clean surface of HfO2 in the amorphous phase, surface Hf atom (bonded to 5 O, and to F of the adsorbate; 1.7 Å below the adsorbate-free surface's top heavy atom) beside reacted HF (split into F (on Hf) and H (on O)), adsorbate coverage of 0.84 per nm²
functional: r2SCAN on r2SCAN+rVV10 geometries
remark: one small patch, and a learned potential made the glass; other products may be lower
Bader charge on Hf in the ground state: 2.67 e
Bader atomic charge q(Hf) in the core-hole final state, hole charge counted: 2.84 e